First-principles data

The reaction Si-O + H2O → Si-OH + H-O of one molecule with one Si-O bond in low-k organosilicate glass (SiCOH) with a 2:3 CH3:Si ratio (Si$_{27}$C$_{18}$O$_{45}$H$_{54}$ supercell) (one representative Si–O–Si bridge (angle 150°, bond to be broken 1.62 Å), attacked Si linked to 3 O and 1 C, leaving O to 2 Si, molecule alongside but not yet reacted) was studied in r2SCAN+rVV10 (remark: the glass is a bond-switching model), where its Bader charge of the attacked Si equals 3.16 e, its Bader charge of the leaving O equals -1.63 e, its Bader charge of the molecule's O equals -1.26 e and its Bader charge of the transferred H equals 0.61 e.
The reaction Si-H + HF → Si-F + H2 of one molecule with one Si-H bond in hydrogenated amorphous silicon carbonitride (SiCN:H) with 39% H (modelled as Si36N22C28H54) (at one 1.49 Å bond picked for a low transition state, with the attacked Si bonded to 1 H, 2 N and 1 C, and the leaving H to 1 Si, in the product) was studied in r2SCAN+rVV10 (remark: the glass is a bond-switching model), where its Bader charge of the attacked Si equals 3.04 e and its Bader charge of the molecule's F equals -0.88 e.
Within r2SCAN+rVV10, the reaction Si-O + H2O → Si-OH + H-O of one molecule with one Si-O bond in amorphous SiO2 (at one 1.63 Å bond picked for a low transition state, with the attacked Si bonded to 4 O, and the leaving O to 2 Si at an angle of 117° to the bond, at the transition state) (remark: a learned potential made the glass; the attacked bond doesn't fully break) is found to have a Bader charge of the attacked Si of 3.25 e, a Bader charge of the leaving O of -1.56 e, a Bader charge of the molecule's O of -1.40 e and a Bader charge of the transferred H of 0.68 e.
Within r2SCAN+rVV10, the reaction Si-C + H2O → Si-OH + H-C of one molecule with one Si-C bond in hydrogenated amorphous silicon carbide (SiC:H) with 42% H (modelled as Si40C44H60) (at one 1.91 Å bond picked for a low product, with the attacked Si bonded to 1 H and 3 C, and the leaving C to 1 H and 3 Si at angles of 101°, 103° and 131° to the bond, in the product) (remark: the glass is a bond-switching model) is found to have a Bader charge of the attacked Si of 2.87 e, a Bader charge of the leaving C of -1.44 e, a Bader charge of the molecule's O of -1.46 e and a Bader charge of the transferred H of 0.02 e.
Within r2SCAN+rVV10, the reaction Si-N + CH3OH → Si-OCH3 + H-N of one molecule with one Si-N bond in hydrogenated amorphous silicon nitride (a-SiN:H, 20 at.% H, Si$_{44}$N$_{62}$H$_{26}$ supercell) (for one 1.76 Å Si–N linkage taken as typical, its attacked Si starting with 4 bonds to N and its outgoing N with 3 to Si at 120° and 122° to the linkage, once the molecule has reacted) (remark: the glass is a bond-switching model; the attacked bond doesn't fully break) is found to have a Bader charge of the attacked Si of 3.11 e, a Bader charge of the leaving N of -1.98 e, a Bader charge of the molecule's O of -1.38 e and a Bader charge of the transferred H of 0.43 e.
Within r2SCAN+rVV10, the reaction Si-H + H2 → Si-H + H2 of one molecule with one Si-H bond in hydrogenated amorphous silicon (a-Si:H) containing 10% hydrogen (H$_{12}$Si$_{108}$ supercell) (at one 1.5 Å bond picked as typical, with the attacked Si bonded to H at 1.50, Si at 2.33, Si at 2.35 and Si at 2.48 Å, and the leaving H to 1 Si, at the transition state) (remark: a learned potential made the glass; other bonds change too) is found to have a Bader charge of the attacked Si of 0.71 e, a Bader charge of the leaving H of -0.31 e, a Bader charge of the molecule's attacking H of -0.46 e and a Bader charge of the transferred H of 0.07 e.
The reaction Si-O + H2 → Si-H + H-O of one molecule with one Si-O bond in bridged organosilica glass (SiCOH) with 25% CH$_2$ and 75% O bridges (simulated as Si$_{32}$C$_{16}$O$_{48}$H$_{32}$) (TS structure, for one Si–O bond (1.63 Å, Si–O–Si angle 138°) chosen for a low-lying TS, with 3 O and 1 C around the attacked Si and 2 Si around the leaving O) was studied in r2SCAN+rVV10 (remark: the glass is a bond-switching model), where its Bader charge of the attacked Si equals 3.07 e, its Bader charge of the leaving O equals -1.53 e, its Bader charge of the molecule's attacking H equals -0.60 e and its Bader charge of the transferred H equals 0.55 e.
Within r2SCAN+rVV10, the reaction Si-C + NH3 → Si-NH2 + H-C of one molecule with one Si-C bond in SiOCN glass (H atomic fraction 11%, model stoichiometry Si$_{40}$O$_{40}$N$_{18}$C$_{10}$H$_{14}$) (at one 1.88 Å bond picked as typical, with the attacked Si bonded to 2 O, 1 N and 1 C, and the leaving C to 2 H and 2 Si at angles of 106°, 106° and 129° to the bond, before the molecule comes) (remark: the glass is a bond-switching model) is found to have a Bader charge of the attacked Si of 3.11 e and a Bader charge of the leaving C of -1.49 e.
Within r2SCAN+rVV10, the reaction Si-CH3 + HF → Si-F + CH4 of one molecule with one Si-CH3 bond in organosilicate glass (SiCOH) with CH3/Si = 1/3 (Si$_{30}$C$_{10}$O$_{55}$H$_{30}$ model) (at one 1.83 Å bond picked for a low product, with the attacked Si bonded to 3 O and 1 C, and the leaving C to 3 H and 1 Si at angles of 110°, 111° and 112° to the bond, at the transition state) (remark: the glass is a bond-switching model) is found to have a Bader charge of the attacked Si of 3.20 e, a Bader charge of the leaving C of -0.71 e, a Bader charge of the molecule's F of -0.79 e and a Bader charge of the transferred H of 0.50 e.
Within r2SCAN+rVV10, the reaction Si-O + H2 → Si-H + H-O of one molecule with one Si-O bond in Si$_2$N$_2$O in the amorphous state (before reaction, with the molecule sitting by one 1.63 Å bond chosen for a low TS, where the attacked Si has bonds to 3 O and 1 N, and the leaving O to 2 Si with a bond angle of 120°) (remark: a learned potential made the glass) is found to have a Bader charge of the attacked Si of 3.19 e, a Bader charge of the leaving O of -1.63 e, a Bader charge of the molecule's attacking H of -0.03 e and a Bader charge of the transferred H of 0.03 e.
Within r2SCAN+rVV10, the reaction Si-F + NH3 → Si-NH2 + HF of one molecule with one Si-F bond in fluorinated silicate glass (SiOF) containing 7 at.% F (Si$_{36}$F$_8$O$_{68}$ cell) (at one 1.58 Å bond picked for a low transition state, with the attacked Si bonded to F at 1.58, O at 1.60, O at 1.61 and O at 1.62 Å, and the leaving F to Si at 1.58 Å, the 1st of 2 such, in the product) (remark: the glass is a bond-switching model) is found to have a Bader charge of the attacked Si of 3.23 e and a Bader charge of the molecule's N of -1.63 e.
Within r2SCAN+rVV10, the reaction Si-O + NH3 → Si-NH2 + H-O of one molecule with one Si-O bond in amorphous Si$_{36}$O$_{75}$H$_6$ cell representing SiO$_2$ with one OH per six silicon atoms (at one 1.62 Å bond picked for a low product, with the attacked Si bonded to 4 O, and the leaving O to 2 Si at an angle of 152° to the bond, with the molecule beside it, before it reacts) (remark: the glass is a bond-switching model) is found to have a Bader charge of the attacked Si of 3.27 e, a Bader charge of the leaving O of -1.64 e, a Bader charge of the molecule's N of -1.20 e and a Bader charge of the transferred H of 0.44 e.
Within r2SCAN+rVV10, the reaction Si-O + HF → Si-F + H-O of one molecule with one Si-O bond in Si$_4$O$_5$N$_2$ in the amorphous state (at one 1.64 Å bond picked for a low transition state, with the attacked Si bonded to 3 O and 1 N, and the leaving O to 2 Si at an angle of 94° to the bond, before the molecule comes) (remark: a learned potential made the glass) is found to have a Bader charge of the attacked Si of 3.21 e and a Bader charge of the leaving O of -1.61 e.
The reaction Si-H + NH3 → Si-NH2 + H2 of one molecule with one Si-H bond in amorphous SiCN:H dielectric whose H atomic fraction is 21% (represented by Si$_{46}$N$_{32}$C$_{26}$H$_{28}$) (at one 1.49 Å bond picked for a low transition state, with the attacked Si bonded to 1 H and 3 N, and the leaving H to 1 Si, before the molecule comes) was studied in r2SCAN+rVV10 (remark: the glass is a bond-switching model), where its Bader charge of the attacked Si equals 2.97 e and its Bader charge of the leaving H equals -0.67 e.